Calculated properties

Cd4Se3Te [No. 8] by PBEsol => V/N 29.7 A^3/atom